First-principles data

GeS₂ (P3₁21), (0001)-plane biaxial strain: +1.5% by hybrid DFT (HSE06) -> calculated direct band gap 3.021 eV, strain energy per atom 1.897 meV atom⁻¹, mean biaxial stress (tension positive) 0.830 GPa
Al₃PAs₂ (P3m1), at 6 GPa by LDA (VWN) -> calculated direct band gap 2.372 eV